{"compound": "ZnSiO₃", "space_group": "Cm", "method": "PBEsol", "calculated VBM–CBM gap [eV]": 1.01}
{"compound": "SrAl₂HfO₆", "space_group": "I4̄2m", "method": "WC", "calculated VBM–CBM gap [eV]": 3.22}
{"compound": "NbBr4", "space_group": "C2/m", "method": "PBE0", "calculated VBM–CBM gap [eV]": 2.51}
{"compound": "Au₂NaClBr₂", "space_group": "P3m1", "method": "HSE03", "calculated VBM–CBM gap [eV]": 0.83}
{"compound": "Ba₂TiPbO₆", "space_group": "Amm2", "system": "-1.5% uniaxial strain along [100]", "method": "PBE", "calculated VBM–CBM gap [eV]": 0.97}
{"compound": "Li₃PTe₄", "space_group": "I4̄2m", "method": "PW91", "calculated VBM–CBM gap [eV]": 0.78}
{"compound": "Ga2SiO5", "space_group": "Pnnm", "method": "PBE", "calculated VBM–CBM gap [eV]": 3.18}
{"compound": "Cd₂Zn₃O₅", "space_group": "Immm", "system": "at 4 GPa", "expt.": "Cd0.4Zn0.6O (alloy, wurtzite, P63mc): optical gap 2.95 eV (direct, electrodeposited polycrystalline film, optical transmission)", "method": "optB88-vdW", "calculated VBM–CBM gap [eV]": 0.00}
{"compound": "TaNbO₅", "space_group": "P2₁/m", "system": "-2.4% uniaxial strain along [010]", "method": "HSE06@PBE", "calculated VBM–CBM gap [eV]": 4.14}
{"compound": "Sn₂Mo₂S₇Se", "space_group": "P3m1", "system": "+1.5% uniaxial strain along [11-20]", "method": "LDA", "calculated VBM–CBM gap [eV]": 0.00}
{"compound": "Na2Bi2SO3", "space_group": "Imm2", "method": "HSE06@PBE", "calculated VBM–CBM gap [eV]": 2.18}
{"compound": "VWCO", "space_group": "R3m", "method": "r2SCAN+rVV10", "calculated VBM–CBM gap [eV]": 0.00}